Relaxed structures from a DFT study of Al on Si's site next to B on C's site in SiC (F-43m)

They can include metastable forms and reference structures, such as a clean host or a free molecule. Learned potentials proposed many of the starting structures, and made any amorphous part.

A periodic cell (AlBC127Si127), relaxed in DD-r2SCAN (15.3% exact exchange):
256
Lattice="-8.6887 8.6887 8.6887 8.6887 -8.6887 8.6887 8.6887 8.6887 -8.6887" pbc="T T T"
Si 6.52 8.686 -6.519
C 7.595 5.426 -5.423
C 5.432 7.603 -5.432
Si 4.343 4.346 -4.344
Si 8.688 4.341 -4.34
Si 6.514 6.516 -4.342
Si 4.345 8.688 -4.345
C 3.259 3.261 -3.259
C 7.602 3.26 -3.255
C 11.947 3.257 -3.256
C 5.428 5.432 -3.257
C 9.775 5.431 -3.258
C 3.258 7.604 -3.258
C 7.604 7.603 -3.26
C 5.43 9.776 -3.258
Si 4.346 2.175 -2.174
Si 8.695 2.178 -2.171
Si 13.032 2.172 -2.171
Si 2.174 4.344 -2.171
Si 6.516 4.346 -2.172
Si 10.862 4.346 -2.172
Si 4.343 6.517 -2.171
Si 8.689 6.516 -2.173
Si 2.171 8.689 -2.172
Si 6.517 8.688 -2.173
Si 4.34 10.859 -2.168
C 3.26 1.088 -1.089
C 7.615 1.1 -1.085
C 11.947 1.086 -1.084
C 1.086 3.258 -1.086
C 5.431 3.261 -1.087
C 9.779 3.263 -1.085
C 3.258 5.431 -1.086
C 7.603 5.432 -1.086
C 1.087 7.603 -1.084
C 5.43 7.604 -1.087
C 3.256 9.777 -1.084
Si 4.363 0.019 0.007
Si 8.69 0.002 0
Si 13.034 -0.001 0
Si 2.175 2.171 -0.003
Si 6.524 2.182 0
Si 10.862 2.173 0
Si 0.001 4.343 0
Si 4.343 4.344 -0.002
Si 8.691 4.348 0
Si 2.172 6.517 0
Si 6.515 6.517 -0.001
Si 4.344 8.689 0.001
Si 2.169 10.859 0.003
C 7.604 -1.083 1.089
C 3.338 -1.048 1.125
C 1.091 1.079 1.081
C 5.446 1.104 1.089
C 9.776 1.086 1.086
C 14.12 1.085 1.086
C -1.085 3.257 1.086
C 3.258 3.258 1.085
C 7.606 3.265 1.085
C 11.947 3.259 1.088
C 1.087 5.43 1.085
C 5.426 5.431 1.082
C 9.776 5.432 1.087
C -1.087 7.602 1.086
C 3.256 7.603 1.085
C 7.602 7.602 1.085
C 1.083 9.773 1.089
C 5.431 9.77 1.091
C 3.257 11.912 1.128
C 1.047 14.039 1.125
C -1.079 16.286 1.081
Si 4.363 -2.165 2.191
Si 8.69 -2.172 2.174
Si 13.034 -2.172 2.171
Si 2.188 0.004 2.176
Si 6.519 0.003 2.175
Si 10.86 -0.003 2.169
Si 0.003 2.168 2.169
Si 4.348 2.176 2.172
Si 8.686 2.172 2.169
Si 13.033 2.171 2.171
Si -2.172 4.344 2.171
Si 2.172 4.343 2.171
Si 6.51 4.346 2.165
Si 10.859 4.345 2.172
Si 0.003 6.517 2.169
Si 4.34 6.516 2.169
Si 8.686 6.517 2.171
Si 2.171 8.687 2.174
Si 6.517 8.685 2.174
Si 4.346 10.841 2.196
Si -0.004 10.858 2.176
Si 2.165 13.014 2.191
Si -0.004 15.189 2.176
C 7.589 5.432 3.245
C 3.261 -3.261 3.26
C 7.615 -3.257 3.272
C 11.947 -3.256 3.258
C 1.091 -1.091 3.251
C 5.446 -1.083 3.276
C 9.776 -1.086 3.258
C -1.085 1.085 3.257
C 3.263 1.094 3.266
C 7.604 1.087 3.259
C 11.947 1.082 3.254
C -3.259 3.259 3.259
C 1.086 3.257 3.257
C 5.429 3.261 3.258
C 9.769 3.257 3.254
C -1.083 5.43 3.254
C 3.256 5.43 3.258
C 1.086 7.602 3.258
C 5.424 7.601 3.254
C -1.088 9.773 3.259
C 3.257 9.762 3.272
C 1.083 11.931 3.276
Si 4.346 -4.346 4.347
Si 2.175 -2.175 4.343
Si 10.862 -2.172 4.345
Si 0.003 -0.003 4.34
Si 4.348 0 4.348
Si 8.686 -0.004 4.344
Si -2.172 2.172 4.344
Si 2.172 2.174 4.347
Si 6.511 2.17 4.342
Si 10.848 2.16 4.332
Si 0 4.344 4.343
Si 4.343 4.345 4.344
Si 8.664 4.342 4.324
Si -2.16 6.529 4.332
Si 2.171 6.516 4.345
Si 6.507 6.517 4.336
Si 0.003 8.691 4.344
Si -2.171 10.866 4.342
Si 8.695 -4.343 4.35
Si 6.524 -2.172 4.354
Si 4.343 8.682 4.35
Si 2.172 10.853 4.354
C 7.603 -5.428 5.432
C 5.431 -3.259 5.433
C 9.779 -3.257 5.435
C 3.258 -1.087 5.43
C 7.606 -1.087 5.437
C 1.086 1.085 5.429
C 5.429 1.086 5.433
C 9.769 1.082 5.429
C 11.947 3.243 5.415
C -1.087 3.259 5.431
C 3.257 3.26 5.432
C 7.595 3.254 5.426
C -3.243 5.43 5.415
C 1.084 5.43 5.431
C 5.428 5.43 5.429
C 9.733 5.431 5.396
C -1.082 7.608 5.429
C 3.257 7.598 5.435
C 7.584 7.605 5.414
C -3.254 9.783 5.426
C 1.087 9.771 5.437
C 5.427 9.775 5.432
Si 8.688 -6.513 6.513
Si 6.516 -4.344 6.518
Si 4.343 -2.174 6.516
Si 8.691 -2.172 6.52
Si 2.172 -0.001 6.515
Si 6.51 -0.007 6.518
Si 0 2.171 6.516
Si 4.343 2.172 6.517
Si 8.664 2.152 6.514
Si -2.17 4.348 6.52
Si 2.171 4.345 6.517
Si 6.513 4.343 6.515
Si 10.754 4.298 6.47
Si 0 6.518 6.517
Si 4.344 6.515 6.518
Si 8.669 6.523 6.498
Si -4.298 6.623 6.47
Si -2.152 8.713 6.514
Si 2.172 8.686 6.52
Si 6.512 8.689 6.513
B -5.253 5.252 7.424
C 7.595 -7.595 7.598
C 5.428 -5.429 7.604
C 3.258 -3.258 7.603
C 7.603 -3.259 7.604
C 1.087 -1.087 7.602
C 5.426 -1.09 7.604
C -1.083 1.082 7.602
C 3.256 1.086 7.602
C 7.589 1.073 7.604
C -3.243 3.243 7.602
C 9.733 3.224 7.604
C 1.084 3.259 7.602
C 5.428 3.257 7.602
C -1.088 5.432 7.604
C 3.257 5.431 7.603
C 7.6 5.428 7.6
C -3.224 7.644 7.604
C 1.085 7.602 7.604
C 5.43 7.602 7.603
Si 6.514 -6.514 8.688
Si 4.343 -4.343 8.689
Si 2.172 -2.172 8.689
Si 6.515 -2.173 8.689
Si 0.003 -0.003 8.69
Si 4.34 -0.003 8.688
Si 8.686 -0.001 8.689
Si -2.16 2.16 8.701
Si 2.171 2.173 8.688
Si 6.507 2.164 8.689
Si 0 4.345 8.69
Si 4.344 4.346 8.687
Si 8.669 4.326 8.695
Si -2.171 6.52 8.692
Si 2.171 6.516 8.688
Si 6.517 6.514 8.686
Si -4.299 4.298 8.795
Al -6.611 6.611 8.783
C 5.43 -3.259 9.776
C 3.256 -1.087 9.776
C 1.086 1.086 9.774
C 5.424 1.082 9.773
C 7.584 3.242 9.777
C -1.082 3.257 9.78
C 3.257 3.263 9.77
C -3.224 5.431 9.817
C 1.085 5.432 9.774
C 5.43 5.431 9.774
C 3.258 7.602 9.774
Si 4.344 -2.171 10.861
Si 2.171 0.002 10.859
Si 6.517 0.002 10.857
Si 0.003 2.172 10.863
Si 4.343 2.178 10.854
Si -2.152 4.342 10.885
Si 2.172 4.348 10.858
Si 6.512 4.341 10.861
C 3.256 -3.256 11.949
C 1.083 -1.083 11.945
C 5.431 -1.081 11.942
C -1.088 1.087 11.945
C 3.257 1.1 11.934
C 1.087 3.265 11.943
C 5.427 3.26 11.947
C -3.254 3.254 11.955
Si 4.34 -4.34 13.031
Si 2.169 -2.169 13.031
Si -0.004 0.003 13.031
Si 4.346 0.024 13.013
Si -2.171 2.17 13.038
Si 2.172 2.182 13.025
C 3.257 -1.044 14.084
C 1.083 1.104 14.103
Si 2.165 0.019 15.186
C 1.047 -1.048 16.211
Si -0.004 0.004 17.361

A periodic cell (AlBC127Si127, charge -1, net moment 1 μB), relaxed in DD-r2SCAN (15.3% exact exchange):
256
Lattice="-8.6887 8.6887 8.6887 8.6887 -8.6887 8.6887 8.6887 8.6887 -8.6887" pbc="T T T"
Si 6.521 8.685 -6.52
C 7.59 5.428 -5.418
C 5.43 7.602 -5.431
Si 4.343 4.344 -4.343
Si 8.687 4.341 -4.343
Si 6.513 6.515 -4.341
Si 4.345 8.689 -4.345
C 3.258 3.259 -3.259
C 7.602 3.259 -3.255
C 11.947 3.258 -3.257
C 5.426 5.431 -3.254
C 9.775 5.43 -3.259
C 3.258 7.604 -3.258
C 7.602 7.602 -3.259
C 5.43 9.774 -3.258
Si 8.693 2.176 -2.171
Si 13.032 2.173 -2.172
Si 2.173 4.343 -2.17
Si 6.515 4.344 -2.171
Si 10.862 4.346 -2.174
Si 4.342 6.517 -2.171
Si 8.689 6.516 -2.174
Si 2.171 8.692 -2.171
Si 6.517 8.689 -2.173
Si 4.342 10.867 -2.17
C 3.259 1.086 -1.087
C 7.614 1.098 -1.086
C 11.947 1.086 -1.085
C 1.086 3.258 -1.086
C 5.43 3.259 -1.086
C 9.778 3.262 -1.086
C 3.257 5.431 -1.085
C 7.602 5.432 -1.086
C 1.087 7.603 -1.085
C 5.429 7.604 -1.086
C 3.257 9.777 -1.085
Si 4.355 0.007 0.011
Si 8.688 0.001 0.001
Si 13.035 -0.001 0
Si 2.173 2.166 -0.001
Si 6.522 2.178 0.001
Si 10.861 2.173 0.001
Si 0.001 4.342 0
Si 4.342 4.343 -0.001
Si 8.691 4.347 0.001
Si 2.172 6.517 -0.001
Si 6.515 6.517 -0.001
Si -0.002 8.689 0.001
Si 4.343 8.692 0
Si 2.169 10.866 0.003
Si -0.007 13.022 0.011
C 7.604 -1.084 1.089
C 3.323 -1.034 1.138
C 1.088 1.082 1.084
C 5.445 1.103 1.089
C 9.775 1.086 1.085
C 14.119 1.086 1.086
C -1.086 3.258 1.086
C 3.258 3.258 1.086
C 7.606 3.264 1.085
C 11.947 3.259 1.088
C 1.088 5.43 1.084
C 5.426 5.431 1.082
C 9.776 5.432 1.087
C -1.086 7.601 1.085
C 3.256 7.603 1.085
C 7.602 7.602 1.085
C 1.083 9.772 1.089
C 5.432 9.77 1.09
C 3.258 11.917 1.121
C 1.034 14.053 1.138
C -1.083 16.289 1.084
Si 4.355 -2.161 2.179
Si 8.688 -2.172 2.174
Si 13.035 -2.173 2.171
Si 2.19 0.002 2.174
Si 6.517 0.003 2.175
Si 10.861 -0.004 2.169
Si 0.003 2.167 2.169
Si 4.347 2.173 2.174
Si 8.688 2.172 2.171
Si 13.034 2.171 2.173
Si -2.171 4.343 2.173
Si 2.172 4.342 2.171
Si 6.512 4.345 2.167
Si 10.86 4.345 2.176
Si 0.003 6.516 2.169
Si 4.341 6.517 2.17
Si 8.687 6.517 2.173
Si 2.171 8.689 2.174
Si 6.516 8.687 2.173
Si 4.343 10.848 2.187
Si -0.003 10.86 2.175
Si -2.174 13.03 2.174
Si 2.161 13.022 2.179
Si -0.002 15.186 2.174
C 7.59 5.431 3.247
C 3.259 -3.26 3.259
C 7.614 -3.258 3.27
C 11.947 -3.257 3.258
C 1.088 -1.088 3.255
C 5.445 -1.084 3.275
C 9.775 -1.087 3.258
C -1.086 1.085 3.257
C 3.26 1.098 3.271
C 7.604 1.087 3.26
C 11.946 1.078 3.25
C -3.259 3.258 3.258
C 1.086 3.258 3.258
C 5.429 3.261 3.259
C 9.77 3.256 3.254
C -1.079 5.431 3.25
C 3.257 5.43 3.258
C 1.086 7.602 3.258
C 5.424 7.601 3.255
C -1.088 9.773 3.26
C 3.258 9.763 3.27
C 1.083 11.932 3.275
Si 8.693 -4.343 4.349
Si 2.173 -2.174 4.339
Si 10.861 -2.171 4.345
Si 0.003 -0.004 4.339
Si 4.347 0.001 4.346
Si 8.688 -0.002 4.345
Si -2.172 2.172 4.344
Si 2.173 2.175 4.348
Si 6.514 2.172 4.344
Si 10.857 2.162 4.334
Si -0.001 4.343 4.343
Si 4.344 4.345 4.346
Si 8.674 4.345 4.332
Si -2.163 6.519 4.334
Si 2.171 6.515 4.345
Si 6.51 6.517 4.338
Si 0.001 8.689 4.345
Si 4.343 8.684 4.349
Si -2.172 10.863 4.344
Si 6.522 -2.171 4.351
Si -4.347 4.347 4.35
Si 2.171 10.855 4.351
C 7.602 -5.427 5.431
C 5.43 -3.259 5.432
C 9.778 -3.258 5.435
C 3.258 -1.087 5.43
C 7.606 -1.088 5.436
C 1.086 1.086 5.43
C 5.429 1.086 5.434
C 9.77 1.081 5.428
C 11.941 3.235 5.408
C -1.086 3.258 5.43
C 3.257 3.262 5.434
C 7.596 3.255 5.427
C -3.236 5.436 5.408
C 1.084 5.43 5.431
C 5.429 5.43 5.43
C 9.739 5.43 5.401
C -1.082 7.606 5.428
C 3.257 7.598 5.435
C 7.585 7.605 5.415
C -3.255 9.78 5.427
C 1.087 9.771 5.436
C 5.427 9.775 5.431
Si 8.687 -6.515 6.514
Si 6.515 -4.344 6.517
Si 4.342 -2.174 6.515
Si 8.691 -2.172 6.52
Si 2.172 -0.001 6.515
Si 6.512 -0.005 6.518
Si -0.001 2.171 6.516
Si 4.344 2.173 6.517
Si 8.674 2.159 6.518
Si -2.179 4.347 6.519
Si 2.171 4.346 6.518
Si 6.519 4.345 6.517
Si 10.8 4.314 6.486
Si -0.004 6.517 6.517
Si 4.345 6.515 6.518
Si 8.681 6.528 6.506
Si -4.315 6.577 6.486
Si -2.16 8.703 6.518
Si 2.171 8.686 6.52
Si 6.515 8.69 6.514
Si -4.346 10.858 6.517
B -5.34 5.339 7.511
C 7.59 -7.59 7.601
C 5.426 -5.427 7.604
C 3.257 -3.258 7.603
C 7.602 -3.259 7.604
C 1.088 -1.089 7.602
C 5.426 -1.09 7.603
C -1.079 1.078 7.603
C 3.257 1.086 7.602
C 7.59 1.074 7.603
C -3.236 3.235 7.608
C 9.739 3.228 7.602
C 1.084 3.259 7.603
C 5.429 3.258 7.602
C -1.089 5.431 7.604
C 3.257 5.431 7.603
C 7.602 5.429 7.601
C -3.229 7.638 7.602
C 1.085 7.601 7.604
C 5.43 7.602 7.603
Si 6.513 -6.513 8.687
Si 4.342 -4.343 8.69
Si 2.172 -2.173 8.69
Si 6.515 -2.173 8.69
Si 0.003 -0.004 8.688
Si 4.341 -0.003 8.689
Si -2.163 2.162 8.692
Si 2.171 2.173 8.688
Si 6.51 2.166 8.69
Si -4.315 4.314 8.749
Si -0.004 4.345 8.689
Si 4.345 4.346 8.688
Si -2.178 6.519 8.691
Si 2.171 6.516 8.688
Si 6.522 6.515 8.687
Al -6.563 6.563 8.735
C 5.429 -3.259 9.776
C 3.256 -1.088 9.776
C 1.086 1.086 9.774
C 5.424 1.082 9.773
C 7.585 3.243 9.777
C -1.082 3.256 9.779
C 3.257 3.262 9.771
C -3.229 5.43 9.81
C 1.085 5.432 9.774
C 5.43 5.43 9.775
C 3.258 7.6 9.772
Si 4.343 -2.172 10.864
Si 2.171 0.001 10.862
Si 6.516 0 10.859
Si 0.001 2.172 10.862
Si 4.343 2.176 10.856
Si -2.16 4.345 10.876
Si 2.171 4.347 10.858
C 3.257 -3.257 11.949
C 1.083 -1.084 11.945
C 5.432 -1.082 11.943
C -1.088 1.087 11.945
C 3.258 1.098 11.935
C 1.087 3.264 11.943
C 5.427 3.259 11.947
C -3.255 3.255 11.953
Si 2.169 -2.17 13.038
Si -0.003 0.003 13.032
Si 4.343 0.015 13.021
Si -2.172 2.172 13.035
Si 2.171 2.178 13.027
Si -4.346 4.345 13.03
C 3.258 -1.051 14.089
C 1.083 1.103 14.104
Si 2.161 0.007 15.195
C 1.034 -1.034 16.226
Si -0.002 0.002 17.359

A periodic cell (AlBC127Si127, charge -2), relaxed in DD-r2SCAN (15.3% exact exchange):
256
Lattice="-8.6887 8.6887 8.6887 8.6887 -8.6887 8.6887 8.6887 8.6887 -8.6887" pbc="T T T"
C 7.601 7.605 -7.602
Si 8.687 6.527 -6.517
Si 6.514 8.696 -6.501
C 7.601 5.431 -5.43
C 11.946 5.429 -5.431
C 7.548 9.702 -5.358
C 5.405 11.949 -5.405
Si 6.514 10.846 -4.351
Si 8.686 4.347 -4.345
Si 13.03 4.345 -4.343
Si 6.513 6.518 -4.341
Si 4.344 8.687 -4.342
Si 8.67 8.684 -4.339
Si 4.34 13.028 -4.34
C 7.602 3.259 -3.258
C 5.429 5.427 -3.256
C 9.773 5.429 -3.257
C 3.255 7.601 -3.256
C 7.602 7.582 -3.237
C 5.415 9.773 -3.242
C 3.248 11.948 -3.249
Si 8.688 2.173 -2.171
Si 2.175 4.34 -2.175
Si 6.514 4.343 -2.169
Si 10.86 4.345 -2.174
Si 4.342 6.515 -2.17
Si 8.685 6.51 -2.165
Si 2.17 8.689 -2.17
Si 6.513 8.686 -2.173
Si 4.339 10.859 -2.169
C 7.601 1.09 -1.082
C 1.11 3.26 -1.11
C 5.429 3.258 -1.085
C 9.774 3.258 -1.085
C 14.083 3.254 -1.121
C 3.26 5.433 -1.088
C 7.602 5.423 -1.079
C 11.941 5.433 -1.088
C 1.088 7.607 -1.089
C 5.429 7.601 -1.082
C 9.773 7.602 -1.084
C 3.253 9.777 -1.081
C 1.081 11.947 -1.082
C 3.258 14.116 -1.086
Si 0.014 0.007 -0.001
Si 8.688 0.003 0.003
Si 13.029 -0.004 0.005
Si 2.164 2.157 -0.001
Si 6.512 2.173 0.002
Si 10.866 2.173 0.001
Si 15.194 2.169 -0.01
Si 4.334 4.341 0.004
Si 8.689 4.342 0.003
Si 2.175 6.52 0.005
Si 6.514 6.514 0.002
Si -0.002 8.682 0.001
Si 4.345 8.691 0.002
Si 2.168 10.86 0.003
Si -0.002 13.036 0.002
C 1.157 1.014 1.034
C 7.601 -1.086 1.087
C 5.428 1.086 1.086
C 9.774 1.088 1.087
C 14.094 1.061 1.085
C 3.255 3.258 1.087
C 7.601 3.257 1.087
C 11.948 3.259 1.086
C 5.429 5.43 1.087
C 9.774 5.43 1.087
C 1.11 5.455 1.085
C -1.088 7.6 1.086
C 3.266 7.612 1.086
C 7.602 7.603 1.086
C 1.083 9.774 1.087
C 5.432 9.778 1.086
C -1.086 11.947 1.087
C 3.257 11.947 1.087
C 1.085 14.12 1.086
Si 8.687 -2.173 2.174
Si 13.027 -2.175 2.175
Si 2.176 -0.005 2.155
Si 6.512 0.001 2.172
Si 10.863 0 2.173
Al 0.016 2.155 2.19
Si 4.333 2.173 2.172
Si 8.689 2.173 2.171
Si 13.045 2.172 2.173
Si 2.164 4.346 2.188
Si 6.512 4.343 2.172
Si 10.866 4.344 2.172
Si -0.001 6.503 2.173
Si 4.346 6.521 2.174
Si 8.688 6.516 2.172
Si -2.173 8.682 2.172
Si 2.171 8.686 2.173
Si 6.518 8.691 2.174
Si -0.002 10.86 2.171
Si 4.344 10.862 2.174
Si -2.172 13.036 2.172
Si 2.17 13.036 2.172
C 7.602 -3.259 3.26
C 1.087 -1.088 3.261
C 5.431 -1.087 3.258
C 9.773 -1.085 3.257
C 14.104 -1.102 3.261
C 3.259 1.084 3.261
C 7.601 1.09 3.254
C 11.943 1.084 3.26
C 1.157 3.311 3.331
C 5.428 3.259 3.259
C 9.774 3.257 3.257
C 3.273 5.445 3.261
C 7.601 5.427 3.255
C 11.941 5.434 3.262
C -1.089 5.455 3.284
C -3.263 7.607 3.262
C 1.087 7.605 3.26
C 5.434 7.606 3.257
C 9.772 7.603 3.258
C -1.086 9.774 3.257
C 3.256 9.775 3.257
C -3.256 11.947 3.255
C 1.081 11.947 3.254
Si 2.168 -2.168 4.342
Si 6.514 -2.17 4.346
Si 10.859 -2.173 4.345
Si 4.339 0.003 4.342
Si 8.687 0.005 4.34
Si 2.176 2.19 4.35
Si 6.512 2.173 4.343
Si 10.863 2.172 4.345
Si 0.014 4.346 4.338
Si 4.342 4.347 4.348
Si 8.689 4.342 4.342
Si -2.169 6.52 4.349
Si 2.173 6.516 4.346
Si 6.516 6.515 4.342
Si 10.86 6.515 4.344
Si -4.344 8.689 4.344
Si -0.001 8.686 4.345
Si 4.344 8.689 4.345
Si -2.171 10.86 4.342
Si 2.166 10.862 4.34
Si -4.344 13.032 4.342
Si 8.686 -4.345 4.352
C 7.601 -5.43 5.433
C 5.427 -3.256 5.427
C 9.776 -3.255 5.426
C 3.256 -1.086 5.43
C 7.603 -1.073 5.418
C 1.087 1.084 5.433
C 5.431 1.087 5.431
C 9.773 1.088 5.43
C -1.087 3.258 5.429
C 7.601 3.258 5.431
C -3.262 5.433 5.434
C 1.087 5.445 5.446
C 5.433 5.431 5.432
C 9.772 5.425 5.427
C -1.088 7.612 5.44
C 3.258 7.605 5.432
C 7.601 7.594 5.422
C -3.254 9.777 5.427
C 1.083 9.775 5.43
C 5.426 9.772 5.426
C -5.423 11.948 5.422
C 3.244 11.945 5.418
C 3.278 3.258 5.451
Si 8.688 -6.517 6.531
Si 6.514 -4.343 6.527
Si 4.342 -2.171 6.516
Si 8.684 -2.162 6.507
Si 2.168 0.003 6.513
Si 6.514 -0.001 6.515
Si -0.002 2.173 6.506
Si 4.349 2.174 6.523
Si 8.687 2.171 6.518
Si -2.17 4.341 6.508
Si 2.174 4.347 6.515
Si 6.517 4.346 6.519
Si 10.857 4.343 6.519
Si -4.344 6.515 6.516
Si 0.001 6.521 6.519
Si 4.345 6.518 6.518
Si 8.689 6.514 6.513
Si -6.516 8.687 6.518
Si -2.172 8.691 6.519
Si 2.171 8.689 6.518
Si 6.52 8.685 6.514
Si -4.343 10.859 6.513
Si 4.333 10.864 6.507
C 7.605 -3.223 7.568
C 5.427 -1.082 7.601
C -1.088 1.086 7.602
C 3.258 1.087 7.604
C 7.602 1.085 7.604
C -3.259 3.258 7.603
C 1.085 3.259 7.602
C 5.436 3.258 7.61
C -1.087 5.43 7.603
C 3.258 5.431 7.606
C 7.601 5.431 7.603
C -3.256 7.601 7.602
C 1.083 7.606 7.608
C 5.427 7.6 7.601
C 9.775 7.587 7.589
C 7.6 9.749 7.579
C -5.416 9.773 7.589
C 3.252 9.772 7.6
Si 4.353 -4.343 8.688
Si 8.691 -4.334 8.679
Si 2.172 -2.17 8.688
Si 6.514 -2.182 8.688
Si -0.002 0.001 8.686
Si 4.341 -0.001 8.688
Si -2.172 2.173 8.686
Si 2.17 2.173 8.686
Si 6.518 2.171 8.692
Si -4.343 4.343 8.687
Si -0.002 4.343 8.686
Si 4.346 4.346 8.69
Si -6.515 6.518 8.687
Si -2.172 6.514 8.687
Si 2.168 6.515 8.69
Si 6.519 6.525 8.692
Si -4.347 8.686 8.687
B 7.557 -5.386 9.73
C 5.394 -3.223 9.779
C 3.244 -1.073 9.777
C 1.081 1.09 9.775
C 5.43 1.085 9.776
C -1.086 3.257 9.775
C 3.257 3.258 9.775
C -3.252 5.423 9.776
C 1.081 5.427 9.775
C 5.43 5.431 9.775
C -5.411 7.582 9.776
C 3.248 7.594 9.774
Si 6.505 -4.334 10.865
Si 4.333 -2.162 10.858
Si 2.166 0.005 10.861
Si -0.002 2.173 10.863
Si 4.344 2.171 10.861
Si -2.171 4.342 10.863
Si 2.168 4.342 10.862
Si -4.339 6.51 10.859
C -1.086 1.088 11.948
C 3.256 1.088 11.947
C -3.259 3.258 11.948
C 1.083 3.257 11.948
C 3.253 5.425 11.946
Si -0.001 0 13.036
Si -2.173 2.173 13.04
Si 2.171 2.172 13.037
C 3.258 -1.087 14.117
C 1.087 1.084 14.117
